According to PBE, orthorhombic indium copper oxide InCuO in Cmme (remark: doubtful: it relaxed to a cell whose proportions differ from the given one's by over 8%) has a formation energy of -0.44 eV/atom.

According to PBEsol, Ta3NbCo8 in R3m (spins ferromagnetic) has a formation energy of -0.24 eV/atom.